[WC] chalcopyrite AgGaS2: lowest zone-center optical phonon frequency (negative if imaginary) = 25.86 cm^-1
[PET-OMAD-S (machine-learned potential)] monoclinic ordered SnS0.8Te0.2 (C2/m): lowest zone-center optical phonon frequency (negative if imaginary) = 18.12 cm^-1
[PBEsol] orthorhombic ordered Rb0.6Li0.4I (Immm): lowest zone-center optical phonon frequency (negative if imaginary) = 23.71 cm^-1, orientationally averaged electronic relative permittivity ε_r,∞ = 3.441, long-wavelength refractive index n_∞ averaged over polarisation directions = 1.855
[PBEsol] monoclinic MgCd2Zn4O7 (Cm), under biaxial strain of +1% in the (001) plane, other dimensions fixed: lowest zone-center optical phonon frequency (negative if imaginary) = 35.18 cm^-1
[HSE06] Ti2InN MAX phase: lowest zone-center optical phonon frequency (negative if imaginary) = 65.59 cm^-1
[r²SCAN] WMoCrC3 (P-6): lowest zone-center optical phonon frequency (negative if imaginary) = 226.0 cm^-1
[MACE-MPA-0 (machine-learned potential)] orthorhombic Ta2Ti2Ir3Rh (Fmmm), constrained to the Ta2Mn2Ir3Rh lattice: lowest zone-center optical phonon frequency (negative if imaginary) = 47.59 cm^-1
[PET-OMat-S (machine-learned potential)] MnFe2ZnN (P4/mmm), -1% biaxial strain in the (110) plane: lowest zone-center optical phonon frequency (negative if imaginary) = 158.7 cm^-1